ZrSi₂ [Cmcm], Li incorporated on the Si sublattice (LiSi), lowest-energy inequivalent site, rich limits bounded by the elemental phases or spontaneous vacancy formation, competing compounds not considered | PBEsol on r²SCAN geometries (remark: not checked against measurements) | heat of solution of bulk lithium at the Zr-rich limit -0.63 eV | heat of solution of bulk lithium at the Si-rich limit 0.51 eV
amorphous HfO2 with 6.7 OH per nm², W atom (bonded to 6 Cl, and to O of the surface) of intact adsorbed WCl6, coverage 0.84 per nm² | HSE06 ΔSCF on r²SCAN+rVV10 geometries (remark: not checked against measurements; one small patch, and a learned potential made the glass; at best metastable, as a reacted form is lower; a bond of the surface opens; less sure, as electrons probably drifted into a level that the hole pulls down; less sure for a transition metal in a compound) | W 4f7/2 core-level shift with respect to W bound to 6 Cl atoms in gaseous WCl₆ -3.21 eV
Hf diffusion along the coincidence interface of Ru(0001) with Ti-terminated TiN(111), matched at 16:13 surface cells, rotated by 13.9°, TiN strained by 0.3% and 0.3% | RPBE (remark: the same calculation in r2SCAN missed its lab check; an idealized interface) | energy of substitutional Hf above the most favourable Hf configuration there 0.00 eV | ΔE(Hf_Ru–V_Ru) vs. the lowest-energy Hf configuration there 1.28 eV
CuAl₂ [I4/mcm], randomly distributed Nb_Al substitutional defects, 11.9 defects per 100 lattice sites, i.e. 18% of the Al sublattice, static lattice, directionally averaged | r²SCAN + Kubo-Greenwood on PBEsol geometries | residual electrical resistivity 126 μΩ cm | concentration-normalised residual resistivity of the defects 11 μΩ cm per % of sites
fluorinated α-Al2O3(0001), with 10.2 F per nm², reaction Al(dmae)2* + F* + Hdmae(g) → Al(dmae)3* + HF(g) (dmae = 2-dimethylaminoethoxide) at a top Al atom (originally bonded to 3 F and 3 O), in a rebuilt form of the surface, 1.37 nm² cell | ωB97M-V//r²SCAN+rVV10 (remark: not checked against measurements; the surface has many rebuilt forms, and lower ones may exist) | reaction energy of the ligand's uptake -0.36 eV
a-In–Ga–Zn–O with cation ratio In:Ga:Zn = 3:1:2, O atom (bonded to 1 In, 1 Ga and 1 Zn; 3.02 Å from the defect) at an O vacancy holding one H (charge -1; as H on metal; the missing O was bonded to 3 In and 1 Ga; nearest metals In at 2.0 Å, Ga at 2.1 Å, In at 2.2 Å, In at 2.2 Å and Zn at 3.3 Å) | LAK on r²SCAN geometries (remark: such values missed their lab check; a learned potential made the glass; it may ionize in a larger cell; metals trap two of the electrons, and in HSE06 such forms are almost never as stable as charge +1) | ¹⁷O NMR quadrupolar coupling parameter C_Q 4.50 MHz
SiH₂I(ads) on CoSi₂(111) (Si-term., 6.3 CH₂CHCH₂/nm² preadsorbed), simulation cell of 1.12 nm² in the surface plane | r²SCAN+rVV10//rev-vdW-DF2 (remark: the same calculation in rev-vdW-DF2 missed its lab check on clean surfaces; the surface itself rearranges; the layer rearranges into a higher form than its reference, and a lower one may exist; the search may have missed a lower arrangement of the layer) | formation energy w.r.t. SiH₄(g) + HI(g) + H₂(g) 0.27 eV | change in adsorbate binding energy from the clean surface (positive = weakened, negative = strengthened) 2.23 eV
V_Ga + 3 H near the Al₂SiO₅/GaN(0001) interface, 3.5 Å into the GaN from its (0001) gallium-face interface with Al₂SiO₅ (interface 1) | r2SCAN meta-GGA (remark: one site in one model; not checked against measurements) | binding energy (positive if bound) relative to 3 separate atoms of interstitial H 5.1 Å into the GaN (Fermi level at the CBM of GaN) 10.03 eV
BN [P63mc], wurtzite structure | r2SCAN meta-GGA | Bader charge of B on the site beside 4 N 2.25 e | Bader charge of N on the site beside 4 B -2.25 e
Mg3CdTe4 [P-43m], interstitial Li, an ordered alloy | r²SCAN+rVV10 (remark: the guest may have taken a host atom's site; this charge state isn't settled) | Q_Bader(Li), q = -1 0.88 e
Cu substituting for Ir at the metastable form of the coincidence interface of IrAl(110) with O-terminated α-quartz SiO2(0001), substituting on the most compressed Ir site, one solute atom per 1.27 nm², matched at 10:6 surface cells, rotated by 0°, SiO2 strained by 1.4% and -0.6% | r2SCAN meta-GGA (remark: not checked against measurements; an idealized interface, with no sites tried inside the SiO2; the partner has distorted; the clean interface may be only metastable; the host has moments that may be an artifact) | energy change on moving the solute from a substitutional site in bulk IrAl to the segregation site -0.63 eV
diffusion of the pair of substitutional Si and a vacancy on Ru sites along the Σ5 (210)[001] symmetric tilt grain boundary in CsCl-type RuAl | r2SCAN meta-GGA (remark: not checked against measurements; a path might leave an antisite behind) | migration energy barrier in the [12̄0] direction 5.62 eV | migration barrier along the easiest direction, referenced to bulk -0.32 eV | migration barrier in the easiest direction minus the bulk's, plus the segregation energy -3.18 eV
Ag [Fm3̄m], one chlorine atom captured by a single vacancy, Cl coordinated by 12 Ag, vacancy formation energy included, Cl referenced to gas-phase Cl₂ | r2SCAN meta-GGA (remark: not checked against measurements) | energy of solution ΔE_sol (ZPE not included) -0.03 eV | solution energy E_sol including zero-point energy -0.02 eV
the reaction Co(tmeda)Cl* + Al(C2H5)3Cl* → Co(tmeda)(C2H5)Cl* + Al(C2H5)2Cl* on Al/Co-terminated CoAl(110), tmeda: tetramethylethylenediamine | RPBE//rev-vdW-DF2 (remark: the program warned about an electronic state; only an estimate, as no saddle converged) | barrier height from the separately adsorbed reactants 2.15 eV
C on O's site with added H near the interface of amorphous Al2O3 on β-Ga2O3(-201), interface 1, 3.4 Å deep in β-Ga₂O₃ | HSE06 hybrid DFT (remark: one site in one model; this method missed its lab check) | isotropic part of the C1̄3 hyperfine tensor on the atom with the most spin, charge state 0 41.6 MHz
TiSi₂ [Fddd], C interstitial (Cᵢ), lattice parameters ordered a < b < c | RPBE (remark: not checked against measurements) | relative formation energy of C (most stable site = 0) under extreme Si-rich conditions, at which a native defect forms at no energy cost 0.09 eV